Simulation summary

With r²SCAN+rVV10, we obtain for SnO(001)/Si(110), fit 3 an ideal work of separation of 0.927 J/m2, a d_min (film–substrate) of 2.60 angstrom and an interfacial dipole energy of -0.842 eV. With r²SCAN+rVV10, we obtain for Pbcn Mo2C(010) on C2/c Ta2O5(110) a d_min (film–substrate) of 2.07 angstrom and an interfacial dipole energy of 0.643 eV. With r²SCAN+rVV10, we obtain for Ga3PO7(11-20)/SiC(100) (F-43m) a d_min (film–substrate) of 1.59 angstrom. With r²SCAN+rVV10, we obtain for R-3c Al2O3(0001) on R-3m RbHoSe2(10-14) an ideal work of separation of 1.20 J/m2, a d_min (film–substrate) of 2.40 angstrom and an interfacial dipole energy of 0.192 eV.